Computed values

According to r2SCAN-D4//rev-vdW-DF2, solid W(C7H7O2)(allyl)(CO)2 (C7H7O2 has SMILES COC([O-])=C1C=CC=C1) (molecular crystal, space group C2/c, Z = 4 in the primitive cell, hypothetical structure based on the Mo analogue) (remark: the same calculation in rev-vdW-DF2 missed its lab check on differences between like compounds) has a static-lattice sublimation energy of 116.4 kJ/mol, a latent heat of sublimation at 298 K, estimated by subtracting 2RT from the static energy of 111.4 kJ/mol and a DFT-D4 dispersion term in the electronic sublimation energy of 60.2 kJ/mol.